Computed values

Sc2Ge2S5 (space group P-3m1), sheet, 1 layer; hybrid DFT (HSE06); calculated electronic band gap: 1.49 eV
Sn3PtSe8 (space group C2/m); rev-vdW-DF2; E_form: -0.36 eV atom⁻¹
TaNbC₂ (tantalum niobium carbide) (space group R3̄m), (112̄0) slab, d_slab = 9.4 Å; DFT-PBE; DOS within ~0.2 eV of EF: 0.398 states/eV per atom
H6AlO4Cl (space group C2/c), Se substituting for Cl, 1 in 4; DFT-PBEsol; calculated largest Eg near the Fermi energy: 3.617 eV; calculated highest occupied to lowest unoccupied eigenvalue gap: 0.437 eV